First-principles data

Task: estimate the r2SCAN result for Mn5Al8 (I-43m).
Answer: E_form -0.28 eV/atom
In the lab, Mn5Al8 (R3m) shows a formation enthalpy of -40.8 kcal/mol (298 K).

Q: What does r²SCAN+rVV10 give for Tl3Zr4Te5 (P-6m2) (no spin)?
A: The E_form is -0.77 eV/atom.

Task: estimate the r2SCAN result for orthorhombic NbFeAl (No. 74).
Answer: E_form -0.31 eV/atom

Q: What does r2SCAN give for Y7BeIr16O48 (P31m)?
A: The E_form is -1.58 eV/atom.

Task: estimate the r2SCAN result for tetragonal Na2NdPd2 (No. 127).
Answer: E_form -0.16 eV/atom

Task: estimate the PBEsol result for Rb2TlBaLa4Ta5O21 (C2/m).
Answer: E_form -2.95 eV/atom

Task: estimate the r²SCAN+rVV10 result for In2Te2S (Imm2).
Answer: E_form -0.49 eV/atom

Task: estimate the r²SCAN+rVV10 result for monoclinic CaSc7In8Te16 (No. 12).
Answer: E_form -0.99 eV/atom